{"compound": "cubic Co8Fe3Si5", "space_group": "Pm-3m", "method": "PBE", "volume [Å³/atom]": 11}
{"compound": "AuCoSe2", "space_group": "R3m", "method": "MACE-MPA-0 (machine-learned potential)", "remark": "without LO-TO splitting", "highest zone-center phonon frequency [cm-1]": 231}
{"compound": "tetragonal Sn2GeC", "space_group": "P-4m2", "system": "under 4 GPa", "method": "PBE", "volume [Å³/atom]": 21}
{"compound": "high-temperature hexagonal CsCuCl3", "space_group": "P63/mmc", "system": "at 1.5 GPa", "method": "PBE", "density of states within about 0.2 eV of the Fermi level [states/eV per atom]": 0.744, "spin polarisation near the Fermi level [%]": -95.97, "largest spin moment on one atom [μB]": 0.527, "measured": "CsCuCl3 (hexagonal, P6122) at ambient pressure: ordered moment = 0.58 μB (for Cu, 4.2 K)"}